First-principles data

DFT-PBEsol run on Hg2STe [P3m1, trigonal], uniaxially strained by +1% along [0001] finished: minimum optical phonon frequency ω_min at the Γ point (imaginary modes negative) = 17.58 cm⁻¹